Crystal & Space group & System & Functional & μ_n at 300 K from AMSET [cm²/Vs] & AMSET-predicted Seebeck coefficient α at 300 K for 10¹⁹ cm⁻³ electron doping [μV K⁻¹] & AMSET power factor at 300 K and optimal electron doping [μW/(cm K²)] \\
\hline
Cs2TiI6 & Fm-3m & temperature: 300, carriers: electrons, doping: 19 & AMSET in r2SCAN with spin-orbit coupling & 2 & -474 & 13.8 \\